Formula  Space group  System  Functional  Result
L10 AuAg  P4/mmm  (110) surface, 8.2 Å film  GGA-PBE  density of states within about 0.2 eV of the Fermi level 0.336 states/eV per atom
(001)-oriented orthorhombic PtSn₄ surface  Ccce  9.8 Å thick layer  GGA-PBE  density of states within about 0.2 eV of the Fermi level 0.537 states/eV per atom
CoNi2Al3  P-3m1  -  GGA-PBEsol  density of states within about 0.2 eV of the Fermi level 0.643 states/eV per atom
AuGa₂  -  slab model of the (111) surface, roughly 7 angstroms thick  PBEsol+SOC  density of states within about 0.2 eV of the Fermi level 0.422 states/eV per atom
rhombohedral RhCo  R3̄m  -  AM05  density of states within about 0.2 eV of the Fermi level 1.534 states/eV per atom; mean Fermi velocity 3.405 10⁵ m/s; spin polarisation near the Fermi level -25.76 %; largest spin moment on one atom 1.830 μB
(010)-oriented orthorhombic ordered NiGe₀.₅Si₀.₅ surface  Pmc2₁  11.2 Å thick layer  GGA-PBE  density of states within about 0.2 eV of the Fermi level 0.488 states/eV per atom
sudburyite (PdSb)  -  (112̄0) face, 6.1 Å thick layer  DFT-LDA  density of states within about 0.2 eV of the Fermi level 0.647 states/eV per atom
MnP-type IrSi  Pnma  -  GGA-PBEsol  density of states within about 0.2 eV of the Fermi level 0.398 states/eV per atom
cubic TaC  F4̄3m  -  rev-vdW-DF2  density of states within about 0.2 eV of the Fermi level 0.358 states/eV per atom; mean Fermi velocity 6.957 10⁵ m/s
(010)-oriented orthorhombic Ni₂Si surface  -  7.4 Å thick layer  GGA-PBE  density of states within about 0.2 eV of the Fermi level 0.571 states/eV per atom
(110)-oriented rock-salt ScP surface  Fm3̄m  7.4 Å thick layer  GGA-PBEsol  density of states within about 0.2 eV of the Fermi level 0.225 states/eV per atom
hcp Mn  P6₃/mmc  -  GGA-PBEsol  density of states within about 0.2 eV of the Fermi level 1.367 states/eV per atom; mean Fermi velocity 3.218 10⁵ m/s